compound  case  theory  remark  quadrupole coupling C_Q of ⁷¹Ga [MHz]  field-gradient asymmetry η
a-InGaZnO4 at a low density of 5.24 g/cm³  Ga atom (with a share of the trapped electrons; neighbours O at 1.87, 1.90 and 1.92 Å; nearest metal Zn at 2.51 Å; 1.81 Å from the defect) at an O vacancy (charge 0; the missing O was bonded to 1 In, 1 Ga and 1 Zn; nearest metals Zn at 1.6 Å, Ga at 1.8 Å, In at 2.5 Å, Zn at 2.6 Å and In at 3.1 Å)  r²SCAN  such values missed their lab check; a learned potential made the glass  -13.3  0.60